Simulation summary

Pt-Al compound Pt2Al3 (P-3m1, no. 164), (10-10) surface, film 10.9 angstroms in thickness | LDA | computed VBM–CBM gap 0.00 eV